r²SCAN run on KH3PO3F (space group P21/c) finished: strongest infrared line = 2816 cm-1, strongest infrared line's intensity = 2921 km/mol, total infrared intensity = 10438 km/mol, highest polar longitudinal frequency = 2927 cm-1
PBEsol+U run on Sr2InIrO6 (space group C2/m) finished: strongest infrared line = 587 cm-1, strongest infrared line's intensity = 2095 km/mol, total infrared intensity = 9497 km/mol, highest polar longitudinal frequency = 697 cm-1
r2SCAN+rVV10 and r2SCAN run on In3AsSe3 (space group Pmn21) finished: strongest infrared line = 212 cm-1, strongest infrared line's intensity = 195 km/mol, total infrared intensity = 1291 km/mol, highest polar longitudinal frequency = 251 cm-1
r2SCAN+rVV10 and r2SCAN run on potassium μ-oxo-bis(pentachlororuthenate(IV)) (space group I4/mmm) finished: strongest infrared line = 319 cm-1, strongest infrared line's intensity = 525 km/mol, total infrared intensity = 1962 km/mol, highest polar longitudinal frequency = 958 cm-1